First-principles data

r2SCAN+U+rVV10 predicts that the potassium cobalt chloride K₃CoCl₅ [No. 62] has an E_form of -1.85 eV/atom.

DFT (r2SCAN) predicts that YAsTe [No. 62] has an E_form of -1.36 eV/atom.

HSE06+D3 predicts that CaCo4(TeO3)4Cl2 [C2/c] has an E_form of -1.44 eV/atom.

DFT (r2SCAN) gives the rubidium scandium telluride RbScTe₂ [No. 166] an E_form of -1.47 eV/atom.

r2SCAN+rVV10 predicts that the barium cadmium arsenide Ba₂CdAs₂ [No. 36] has an E_form of -1.16 eV/atom.

r2SCAN+rVV10 gives rock-salt calcium monoselenide an E_form of -2.34 eV/atom. Experimentally, it has a formation enthalpy of -368.2 kJ/mol, or -1.908 eV/atom (single crystal, 298 K).

DFT (r2SCAN) gives the scandium iron aluminum germanide Sc₃FeAl₃Ge₂ [No. 189] an E_form of -0.69 eV/atom.

DFT (r2SCAN) predicts that the zirconium manganese phosphide ZrMn₄P₂ [No. 136] has an E_form of -0.69 eV/atom.